Calculated properties

| Compound | Symmetry | System | Functional | Remark | Result |
|---|---|---|---|---|---|
| zinc-blende ZnSe | F-43m | Cl on Se's site next to In on Zn's site, charge 0, Cs symmetry, local vibrational mode: the only one | DFT-r2SCAN | the structure may be metastable in r2SCAN | fractional contribution of the defect's chlorine atom to the kinetic energy of the mode 0.66; kinetic energy fraction of the mode localized on the larger contributor of the 2 Zn neighbors at 2.37 Å from the defect Cl 0.07; kinetic energy fraction of the mode localized on the smaller contributor of the 2 Zn neighbors at 2.37 Å from the defect Cl 0.07; angle of the mode eigenvector to a ⟨110⟩ axis at the defect's chlorine atom 0 degrees |
| hexagonal La2O3 | P-3m1, no. 164 | complex formed by a N dopant on an O site and a vacant La site, charge +4, at a 4-fold site of O, C1 symmetry, local vibrational mode: the 5th highest of 6, mostly of atoms other than the defect's N | DFT-r2SCAN | - | squared amplitude of the normalised mass-weighted eigenvector on one O atom at a distance of 1.28 Å from the defect N 0.40; mode kinetic energy fraction on O at 1.24 Å from the defect N atom (higher value of 2 such neighbors) 0.27; kinetic energy distribution (KED) fraction for the more weakly contributing of 2 O atoms located 1.24 Å from the defect N 0.25; fractional contribution of the defect's nitrogen atom to the kinetic energy of the mode 0.08 |
| rhombohedral perovskite LaAlO3 | - | complex formed by a Hf dopant on an Al site and a H interstitial, charge 0, C1 symmetry, local vibrational mode: the 2nd highest of 3 found about its light atoms | DFT-r2SCAN | - | fractional contribution of the defect's hydrogen atom to the kinetic energy of the mode 0.98; polar angle θ of the displacement relative to c (defect H) 60 degrees |
| 3C-SiC | F-43m | B on Si's site next to C on Si's site, 3C polytype, charge 0, Cs symmetry, local vibrational mode: the 3rd highest of 6, mostly of atoms other than the defect's C and B, in a phonon gap | DFT-r2SCAN | - | fraction of the mode's kinetic energy on a C atom 1.65 Å from the defect's B atom (3rd largest fraction among 3 such atoms) 0.03 |
| o-HfO2 | Pca2_1, no. 29 | complex formed by a Ti dopant on a Hf site and an O interstitial, charge 0, at a 3-fold site of O, C1 symmetry, local vibrational mode: the only one, mainly a stretch of O-O | DFT-r2SCAN | the structure may be metastable in r2SCAN | fractional contribution of the defect's oxygen atom to the kinetic energy of the mode 0.49; normalised kinetic energy distribution (KED) weight in the mode for a neighbouring O atom 1.44 Å away from the defect's O 0.48 |
| AlN | - | N interstitial, charge -1, Cs symmetry, local vibrational mode: the only one, an asymmetric N-N-Al stretch | DFT-r2SCAN | - | fractional contribution of the defect's nitrogen atom to the kinetic energy of the mode 0.54; normalised kinetic energy distribution (KED) weight in the mode for a neighbouring N atom 1.51 Å away from the defect's N 0.36; squared amplitude of the normalised mass-weighted eigenvector on one Al atom at a distance of 1.75 Å from the defect N 0.06; polar angle θ of the displacement relative to c (defect N) 63 degrees |
| GaP | - | P antisite on the Ga site, charge +1, Td symmetry, local vibrational mode: the 2nd highest of 2, 3-fold degenerate, in a phonon gap | DFT-r2SCAN | the cell may be too small | fractional contribution of the defect's phosphorus atom to the kinetic energy of the mode 0.37; kinetic-energy fraction of the mode carried by the higher-contributing of 2 P atoms 2.34 Å from the defect's P 0.07; fractional contribution to the mode kinetic energy from the lesser contributor of 2 phosphorus atoms 2.34 Å from the defect's phosphorus 0.07; kinetic-energy fraction of the mode carried by the higher-contributing of 2 P atoms 2.33 Å from the defect's P 0.06; fractional contribution to the mode kinetic energy from the lesser contributor of 2 phosphorus atoms 2.33 Å from the defect's phosphorus 0.06 |
| cubic Y2O3 | - | complex formed by a F dopant on an O site and a Si dopant on an Y site, charge -1, C1 symmetry, local vibrational mode: the highest of 2, mainly a stretch of O-Si | DFT-r2SCAN | - | squared amplitude of the normalised mass-weighted eigenvector on one O atom at a distance of 1.71 Å from the defect Si 0.63; fractional contribution of the defect's silicon atom to the kinetic energy of the mode 0.29; angle of the mode eigenvector to a ⟨100⟩ axis at the defect's silicon atom 26 degrees |